Calculated properties

PBEsol gives Ta2NbRu3GeSi2 (Amm2) (remark: doubtful: the cell and its end members may not have kept one structure) an energy of mixing from Ta3Ru3GeSi2 and Nb3Ru3GeSi2 in the P-62m structure of -1.278 meV/atom.